First-principles data

perovskite H3LiNi | HSE06 (remark: without LO-TO splitting) | highest-frequency Γ mode without LO–TO splitting: 1717 1/cm
CdF6Hf (No. 225) | AM05 (remark: without LO-TO splitting) | highest-frequency Γ mode without LO–TO splitting: 650 1/cm
HIrS2 (No. 160) | MACE-MPA-0 (machine-learned potential) (remark: doubtful: it relaxed to a cell whose proportions differ from the given one's by over 8%; without LO-TO splitting) | highest-frequency Γ mode without LO–TO splitting: 2275 1/cm
L12 CrNi3, -1% uniaxial deformation along [001] | SevenNet-l3i5 (machine-learned potential) (remark: without LO-TO splitting) | highest-frequency Γ mode without LO–TO splitting: 287 1/cm
Al3As5BGa (No. 160), (0001) in-plane biaxial strain of -2.25% | PBEsol (remark: without LO-TO splitting) | highest-frequency Γ mode without LO–TO splitting: 635 1/cm
PbS4Zn3 (No. 215) | PET-OMat-S (machine-learned potential) (remark: without LO-TO splitting) | highest-frequency Γ mode without LO–TO splitting: 283 1/cm
ZnAlAsO (Pca21) | r2SCAN (remark: without LO-TO splitting) | highest-frequency Γ mode without LO–TO splitting: 641 1/cm
ordered Mg0.25Zn0.5Cd0.25S0.5Se0.5 (No. 6) | PBEsol (remark: without LO-TO splitting) | highest-frequency Γ mode without LO–TO splitting: 345 1/cm